First-principles data

the Ta6V7 (10-11) surface [#166] (film 4.3 angstroms in thickness) was studied in r²SCAN+SOC (remark: doubtful: it includes the strain energy of another functional's geometry), where its surface energy σ equals 2.98 J m⁻².
V4InAlC2 [P-6m2] was studied in r²SCAN, where its DOS within ~0.4 eV of E_F equals 0.603 states/eV per atom.
the RuCo2Ni (11-20) surface [#187] (film 7.7 angstroms in thickness) was studied in HSE06 (remark: doubtful: the run may have ended in a false, metastable or unconverged electronic or spin state), where its net magnetization equals 1.58 μB/atom.
Mg substituting for Mn in L12 MnNi3 [Pm-3m] (25% Mg) was studied in HSE06, where its DOS within ~0.4 eV of E_F equals 0.334 states/eV per atom, its electron spin polarization in an energy window around E_F equals -36.24 %, its total spin magnetic moment of the cell equals 19.28 μB and its highest spin moment of any atom equals 3.951 μB.
Sr2WO4 [#69] was studied in AM05, where its average volume per atom equals 14.1 A^3/atom.
the Pt3CuAl2 (110) surface [#123] (film 6.0 angstroms in thickness) was studied in TASK, where its work function φ equals 4.64 eV.
Neutral Hf on the Al site in HfPt5Al [#123] (28-atom supercell, referenced to the pure elements) was studied in r²SCAN, where its defect formation enthalpy ΔH_f equals 1.14 eV.
Within HSE06, Hf3NbCN2 [#107] is found to have a DOS within ~0.2 eV of E_F of 0.296 states/eV per atom.
Within LDA, C substituting for S (6-fold site) in Bi3TeS2 [P-3m1] (1 in 12) (remark: doubtful: it includes the strain energy of another functional's geometry) is found to have a substitutional energy of 4.74 eV.
Within PBEsol, Cs2Rb2K4Pd3PtTe8 [#1] (remark: doubtful) is found to have an electron effective mass of 0.46 m₀.
Au3Sn3Bi [#148] was studied in LDA, where its DOS within ~0.4 eV of E_F equals 0.417 states/eV per atom.
Within PBEsol, the neutral N vacancy (site 1 of 3) in ordered Hf0.5Zr1.5N [#65] (24-atom supercell, referenced to the pure elements) is found to have a defect formation enthalpy ΔH_f of 4.53 eV.